{"compound": "HP-KB3O5", "space_group": "C2/c", "method": "r²SCAN", "rms atomic displacement of potassium per Cartesian direction at 0 K [angstrom]": 0.063, "rms atomic displacement of boron per Cartesian direction at 0 K [angstrom]": 0.051, "rms atomic displacement of oxygen per Cartesian direction at 0 K [angstrom]": 0.054}
{"compound": "brannerite-type MgV2O6", "system": "at T = 600 K", "method": "r2SCAN+rVV10", "lattice contribution to the thermal conductivity [W/m·K]": 4.2, "lattice thermal conductivity κ_pure of isotopically pure material [W/m·K]": 4.2, "κ_L at 100 nm grain size [W/m·K]": 3.8, "lattice thermal diffusivity α_L [mm²/s]": 1.4, "isochoric heat capacity per unit volume [MJ/(m³ K)]": 3.01, "heat-capacity-weighted anharmonic linewidth-to-frequency ratio in percent": 4.3}
{"compound": "beta-K2SO4", "system": "holes", "method": "HSE06 + spin-orbit coupling", "remark": "The holes are so heavy that they may hop rather than move in bands, which the calculation assumes", "maximum S²σ/τ at 300 K [×10¹⁰ W/(m K² s)]": 7.9, "maximum S²σ/τ at 600 K [×10¹⁰ W/(m K² s)]": 10, "maximum S²σ/τ at 900 K [×10¹⁰ W/(m K² s)]": 9.2}
{"compound": "Ca3Ga2P4", "space_group": "Pnnm, orthorhombic", "system": "at T = 300 K", "method": "r²SCAN", "lattice thermal conductivity (κ_l) along [100] [W/m·K]": 2.4, "phonon thermal conductivity along b [W/m·K]": 2.6, "lattice thermal conductivity along the c axis [W/m·K]": 5.8}
{"compound": "CdZn2Se3", "space_group": "Cc, monoclinic", "method": "r2SCAN and r2SCAN+rVV10", "remark": "signs depend on the cell's orientation", "electronic contribution to the electro-optic coefficient r33 [pm/V]": -2.71, "electronic contribution to the electro-optic coefficient r21 [pm/V]": -1.98, "electronic contribution to the electro-optic coefficient r11 [pm/V]": 2.00, "electronic contribution to the electro-optic coefficient r62 [pm/V]": -1.99, "electronic contribution to the electro-optic coefficient r23 [pm/V]": 1.41, "electronic contribution to the electro-optic coefficient r13 [pm/V]": 1.39}
{"compound": "TiOCl", "space_group": "Pmmn, orthorhombic", "system": "at T = 600 K", "method": "r2SCAN+U+rVV10", "lattice thermal conductivity (κ_l) along [100] [W/m·K]": 5.8, "phonon thermal conductivity along b [W/m·K]": 7.8, "lattice thermal conductivity along the c axis [W/m·K]": 0.75}
{"compound": "kesterite Ag2ZnSiSe4", "system": "holes", "method": "r2SCAN + spin-orbit coupling", "thermoelectric power at 600 K and a carrier density of 1e+18 cm⁻³ [μV/K]": 749, "thermoelectric power at 600 K and a carrier density of 1e+19 cm⁻³ [μV/K]": 550, "thermoelectric power at 600 K and a carrier density of 1e+20 cm⁻³ [μV/K]": 354, "thermoelectric power at 600 K and a carrier density of 1e+21 cm⁻³ [μV/K]": 165}
{"compound": "SnS2", "space_group": "R-3m, rhombohedral", "system": "electrons", "method": "r2SCAN + spin-orbit coupling", "thermoelectric power at 900 K and a carrier density of 1e+18 cm⁻³ [μV/K]": -698, "thermoelectric power at 900 K and a carrier density of 1e+19 cm⁻³ [μV/K]": -500, "thermoelectric power at 900 K and a carrier density of 1e+20 cm⁻³ [μV/K]": -304, "thermoelectric power at 900 K and a carrier density of 1e+21 cm⁻³ [μV/K]": -122}